Computed values

Compound; Symmetry; System; Theory; Remark; Result
AlCa2Si; -; (010) slab, approximately 11 Å thick, indexed in the unit cell of the ordered structure; hybrid DFT (HSE06); -; work function 3.36 eV
orthorhombic IrBaAs2; Cmcm; -; HSEsol; -; density of states within about 0.2 eV of the Fermi energy 0.299 states/eV per atom
GdPd2In; Fm-3m; (110) surface, 9.5 Å film; hybrid DFT (HSE06); doubtful: it includes the strain energy of another functional's geometry; surface formation energy 0.88 J m⁻²
triclinic GaAl3In2P3As3; P1; -; PBE0; -; computed band gap 2.32 eV
trigonal PdCo3Fe2; P3m1; Ni at the Co position (NiCo) (site 3 of 3), with 16.7% nickel; DFT (r2SCAN); -; "density of states within about 0.4 eV of the Fermi energy 0.835 states/eV per atom; electron spin polarization in an energy window around EF -67.48 %; M_tot per cell 21.48 μ_B; highest spin moment of any atom 2.909 μ_B"
CoIn6; P4/mmm; Zn substituting for In (site 1 of 3), 1 in 24; DFT-LDA; doubtful: it includes the strain energy of another functional's geometry; substitution energy 0.26 eV
Sc3IrGa2Al3; -; (10-10) film, about 12 Å thick (on the ordered crystal's own axes), with Sn for the outermost Ga; DFT-LDA; -; work function 3.89 eV
La3SbO3; C2/m; Ge substituting for Sb, 25% Ge; TM; -; computed E_LUMO − E_HOMO 0.000 eV
tetragonal MoNb; P4/nmm; -; WC; -; density of states within about 0.2 eV of the Fermi energy 0.631 states/eV per atom
CsVP2S7; C2; neutral S-on-P antisite, 33-atom cell; DFT (r2SCAN); -; computed E_LUMO − E_HOMO 0.158 eV
tetragonal Pt2MnZr; I4/mmm; neutral Pt antisite on the Zr site (PtZr), 32-site supercell; DFT (PBEsol); -; "density of states within about 0.4 eV of the Fermi energy 0.663 states/eV per atom; electron spin polarization in an energy window around EF -38.98 %; M_tot per cell 28.75 μ_B; highest spin moment of any atom 3.608 μ_B"
KH; Fm-3m; neutral H vacancy, 32-atom cell; DFT (r2SCAN); -; "M_tot per cell 1 μ_B; highest spin moment of any atom 0.014 μ_B"